Computed values

With DFT-PBEsol, we obtain for NaTeAsO5 [P-1, triclinic] a volume per atom of 14.6 Å³ per atom. Calculations on CsIrS2 [P63/mmc] with PET-MAD-S 1.6 (machine-learned potential) yield a volume per atom of 22.4 Å³ per atom. Calculations on MgGa2Te4 [I-42m, tetragonal] with DFT (r2SCAN) yield a volume per atom of 32.4 Å³ per atom. With OFR2, we obtain for AgAl3 [Pmmn, orthorhombic] a volume per atom of 16.0 Å³ per atom.